Computed values

full-Heusler PbPd₂Sc(1 1 1) surface by r2SCAN -> surface energy σ 1.20 J m⁻²
AlTaOs₂(2 1 1) surface (Fm-3m, #225) by r2SCAN -> surface energy σ 3.53 J m⁻²
Sc3Ru4Zn5 (P-3m1), (10-10) surface by r2SCAN -> surface energy σ 1.63 J m⁻²
CrVNb₂As₄(1 1 0) surface (P2/m, #10) by r2SCAN -> surface energy σ 1.24 J m⁻²
Ta₃CN(10-13) surface (P3m1, #156) by r2SCAN -> surface energy σ 2.60 J m⁻²
MnLaSiB₃(0 0 1) surface (I4/mmm, #139) by r2SCAN -> surface energy σ 1.75 J m⁻²
MnMgSc₄(1 1 0) surface (F-43m, #216), no spin by PBEsol -> surface energy σ 1.22 J m⁻²
SnIn₂HgAs₄(1 0 2) surface (I-42m, #121) by r2SCAN+rVV10 -> surface energy σ 0.65 J m⁻²